Computed values

CuAg₄Au₄ in I4/mmm; DFT (r2SCAN); interband ε2 (3 eV): 5.5; interband ε2 (5 eV): 4.3
LiLa4Cd3 in I4/mmm; DFT (r2SCAN); interband ε2 (0.5 eV): 48; interband ε2 (0.75 eV): 33; interband ε2 (1 eV): 32; interband ε2 (1.25 eV): 28; interband ε2 (1.5 eV): 24; interband ε2 (2 eV): 15
V₅P₃ in P6₃/mcm; DFT (r2SCAN); interband ε2 (0.5 eV): 90; interband ε2 (0.75 eV): 65; interband ε2 (1 eV): 51; interband ε2 (1.25 eV): 35; interband ε2 (1.5 eV): 30; interband ε2 (2 eV): 26
ThAl₃ in P6₃/mmc; DFT (r2SCAN); interband ε2 (3 eV): 15; interband ε2 (5 eV): 8.9
Ti₂WCo in P4/mmm; DFT (r2SCAN); interband ε2 (0.5 eV): 66; interband ε2 (0.75 eV): 63; interband ε2 (1 eV): 39; interband ε2 (1.25 eV): 32; interband ε2 (1.5 eV): 26; interband ε2 (2 eV): 23
ordered W₀.₆₂₅Mo₀.₃₇₅ in P4/mmm; DFT (r2SCAN); interband ε2 (3 eV): 25; interband ε2 (5 eV): 26
BaGaF₆ in R3̄m; DFT (r2SCAN); interband ε2 (3 eV): 0.17; interband ε2 (5 eV): 0.00
Heusler LaAu₂In in Fm3̄m; DFT (r2SCAN); interband ε2 (3 eV): 8.2; interband ε2 (5 eV): 6.3